First-principles data

Cd₄SSe₃ (space group No. 160), (0001) biaxial strain, ε = -2% by HISS => cell volume per atom 27.0 Å^3/atom
Mg₂SeTe (space group No. 122), under biaxial strain of +1.5% in the (100) plane, other dimensions fixed by evGW0@PBEsol => calculated direct band gap 3.490 eV
SrCaPt3Cu (space group R3m) by vdW-DF3-opt2 => cell volume per atom 18.6 Å^3/atom
ZnNi₂V (space group No. 123) by MACE-MPA-0 (machine-learned potential) => cell volume per atom 12.1 Å^3/atom
Au₂CaGeS₄ (space group No. 23) by PBEsol (remark: doubtful: it relaxed to a cell whose proportions differ from the given one's by over 8%) => harmonic average of the effective mass of holes over crystal directions 0.509 m0
Ga₂Zr (space group No. 191), applied [0001]–[112̄0] shear of +4.5% by SOGGA => frequency of the lowest Γ-point optical mode (negative values denote imaginary frequencies) 42.44 cm⁻¹
BiSbTe₃ (space group No. 10), at 0.5 GPa by optB88-vdW => cell volume per atom 35.0 Å^3/atom
NiAs-type MgSe, (0001) biaxial strain, ε = +1.5% by PET-OMAD-S+D3(BJ) (machine-learned potential) => direction-averaged lattice contribution to the thermal conductivity at 300 K 5.347 W m⁻¹ K⁻¹, κ_L (⊥ c, 300 K) 4.705 W m⁻¹ K⁻¹, lattice thermal conductivity κ_L along c at 300 K 6.630 W m⁻¹ K⁻¹, κ_l,avg (300 K, no isotope scattering) 5.508 W m⁻¹ K⁻¹